* La2TbAg [I4/mmm]: PBEsol magnetic moment 1.52 μB per atom
* CaCu2SiSSe3 [Cm, no. 8]: PBE0 theoretical smallest direct gap 3.302 eV
* C10H6O2 [P-1, no. 2]: rVV10 volume 9.8 Å³ per atom
* MoRu2CrN4 [P-3m1, no. 164]: SevenNet-0 (machine-learned potential) bulk modulus 161 GPa
* Al4Cu2Ag [Cmmm, no. 65]: PBEsol density of states within about 0.2 eV of the Fermi level 0.305 states/eV per atom
* Hf3MnPd12 [P4/mmm], +4.5% shear strain between [001] and [110]: r2SCAN mean distance to the nearest neighbour 2.737 Å, shortest distance from Hf to its first shell of neighbours 2.707 Å, longest distance from Hf to its first shell of neighbours 2.917 Å
* wurtzite InSb [P63mc], +1.12% shear strain between [11-20] and [0001]: PET-MAD-S 1.6 (machine-learned potential) energy relative to the unstrained cell 0.242 meV/atom, shear stress 0.189 GPa
* AgK7O4 [Imm2, no. 44]: DD-RSH-CAM theoretical smallest direct gap 2.717 eV
* W2ScNaO8 [P-3m1, no. 164]: PET-OMAD-S (machine-learned potential) elastic constant C44 12.24 GPa, Poisson's ratio (Hill average) 0.315, longitudinal speed of sound in a polycrystal 3.611 km/s, transverse speed of sound in a polycrystal 1.878 km/s, elastic Debye temperature 249.5 K
* BeMg3N2O [P4/mmm, no. 123]: HSE06 volume 10.2 Å³ per atom
* Ag3Co2 [R-3m, no. 166]: r2SCAN density of states within about 0.2 eV of the Fermi level 0.540 states/eV per atom, spin polarisation near the Fermi level -52.51 %, largest spin moment on one atom 2.058 μB
* PdNiSr2 [P6_3/mmc, no. 194]: PBEsol density of states within about 0.2 eV of the Fermi level 0.770 states/eV per atom, spin polarisation near the Fermi level -1.19 %, shear modulus (Hill average) 11.57 GPa, Young's modulus (Hill average) 30.40 GPa, elastic constant C11 71.74 GPa, elastic constant C12 31.04 GPa
* Cu7Ni5 [P3m1, no. 156], P = 4.5 GPa: SOGGA magnetic moment 0.15 μB per atom
* MgZn2S2Se [I4mm]: PET-OMAD-S (machine-learned potential) bulk modulus 63 GPa
* PbSn3Pd2 [Pn-3m, no. 224]: PBEsol bulk modulus 86 GPa
* Mo4TaCo [Cmmm, no. 65]: EAM (force field) shear modulus (Hill average) 96.20 GPa, Young's modulus (Hill average) 251.0 GPa, Poisson's ratio (Hill average) 0.304, longitudinal speed of sound in a polycrystal 5.530 km/s, transverse speed of sound in a polycrystal 2.933 km/s, elastic Debye temperature 392.0 K
* SnAu2Sb2 [R-3m, no. 166], +3% (0001) biaxial strain: PBEsol theoretical band gap 0.00 eV
* ZnRhCa2O6 [C2/m, no. 12], P = 10 GPa: HSE06 magnetic moment 0.30 μB per atom
* NbAg [P4/mmm]: LDA density of states within about 0.2 eV of the Fermi level 0.929 states/eV per atom, mean Fermi velocity 5.379 10⁵ m/s
* Xe [Fm-3m, no. 225]: TASK hole mass (harmonic mean over directions) 2.590 m_e
* PbTi2KO6 [C2/c, no. 15]: r2SCAN volume 15.8 Å³ per atom
* Al2Cu3AgCo2 [R3m, no. 160]: SevenNet-l3i5 (machine-learned potential) formation energy -0.09 eV per atom
* Ta2Si [I4/mcm, no. 140], uniaxially strained by -1.6% along [100]: PBEsol volume 15.7 Å³ per atom
* CN [F-43m]: vdW-DF-cx (remark: doubtful: it includes the strain energy of another functional's geometry) energy relative to the Pnnm structure 1893 meV/atom